{"formula": "CrTiCN", "sg": "P4/mmm", "xc": "LAK", "remark": "not the ground state; doubtful: it includes the strain energy of another functional's geometry", "heat of formation [eV/atom]": -0.76}
{"formula": "PbGe₂SnTe₅", "sg": "P3m1", "case": "+2% biaxial strain in the (0001) plane", "xc": "LDA (VWN)", "remark": "doubtful", "density of states within about 0.2 eV of the Fermi energy [states/eV per atom]": 0.503}
{"formula": "CrOsO₆", "sg": "P4/mbm", "case": "+1% biaxial strain in the (001) plane", "xc": "PET-OMat-S (machine-learned potential)", "V/N [Å^3/atom]": 13.1}
{"formula": "rock salt scandium monosulfide", "sg": "Fm3̄m", "xc": "DFT (LDA)", "elastic modulus C44 [GPa]": 36.63, "isotropic Poisson ratio (VRH)": 0.275, "longitudinal wave speed c_L in a polycrystal [km/s]": 7.265, "polycrystalline shear wave velocity [km/s]": 4.045, "Debye temperature from elastic constants [K]": 525.0}